Simulation summary

At the HSE06 level, Cd(Zn) in Ba4AgZn intermetallic (P4/mmm) (1 in 4) shows a substitution energy of -0.28 eV. According to GGA-PBEsol, H(C) (4-fold site) in Al6C3N2 (R-3m) (1 in 9) (remark: doubtful) has a substitution energy of 1.69 eV.